Calculated properties

* ordered W0.75Mo0.25N (space group P-6m2): GGA-PBEsol K0 395 GPa
* lithium calcium magnesium chloride (Li2CaMgCl6) (space group R3): EV93 ⟨ε∞⟩ 2.744, directionally averaged long-wavelength refractive index 1.656, birefringence (ne − no) 0.001
* Sr2GeI6 (space group R-3m): PET-OMAD-S+D3(BJ) (machine-learned potential) E_form -1.57 eV per atom
* cesium iridium telluride (CsIrTe2) (space group P-3m1): GGA-PBEsol c33 72.08 GPa, c44 24.81 GPa, Poisson's ratio (Hill) 0.262, longitudinal wave velocity of the polycrystalline aggregate 3.338 km/s, transverse acoustic velocity vT in polycrystalline form 1.896 km/s, ΘD (elastic) 201.5 K
* tantalum molybdenum silicide (Ta2MoSi) (space group Ama2): r²SCAN ρ 12.73 g/cm3, mean nearest-neighbor separation 2.579 angstrom, lattice parameter a 5.047 angstrom, cell parameter along the b axis 7.095 angstrom, lattice parameter c 7.080 angstrom, average Ta-site bond length (14 nearest neighbors) 2.918 angstrom
* WMo2STe5 (space group Cm): BEEF-vdW E_form -0.27 eV per atom
* VCrTi2Ta2C6 (space group C2): r²SCAN (remark: doubtful: the cell and its end members may not have kept one structure) mixing energy relative to VTiTaC3 and CrTiTaC3 in the Imm2 structure 0.463 meV atom⁻¹
* rubidium lithium molybdenum fluoride (Rb2LiMoF6) (space group Fm-3m): HSE net magnetization 0.30 μ_B/atom
* CdSiN2 (space group I-42d), biaxially strained by -1.2% in the (001) plane: LDA energy relative to the unstrained structure 2.391 meV atom⁻¹, avg. in-plane stress (+ = tension) -2.855 GPa
* lanthanum indium oxide (LaInO) (space group P4/nmm): GGA-PBEsol mean atomic volume 23.1 Å³ per atom
* BaPbBO3Br (space group P3): r²SCAN (remark: without LO-TO splitting) maximum zone-center phonon frequency (no LO-TO splitting) 1219 cm-1
* ZrMoGe4 (space group Cmmm), on the lattice of WMoGe4: HISS DOS near EF (about ±0.2 eV) 0.264 states/eV per atom
* lanthanum yttrium oxide (space group P2/m): LDA mean atomic volume 14.3 Å³ per atom
* copper bismuth vanadium oxide (CuBi2VO6) (space group C2/m), at the lattice parameters of CuBi2MnO6: GGA-PBEsol net magnetization 0.00 μ_B/atom
* Fe6IrRh2Au3 (space group C2/m): GGA-PBEsol net magnetization 1.61 μ_B/atom
* Ta-Nb-Co-Mo compound TaNb2Co2Mo (space group Cmmm): GGA-PBEsol mean atomic volume 14.6 Å³ per atom